Calculated properties

D0a NbPt₃ | r2SCAN | percent change of axes for 1 percent of volume (a) 0.34 | percent change of axes for 1 percent of volume (b) 0.33 | percent change of axes for 1 percent of volume (c) 0.33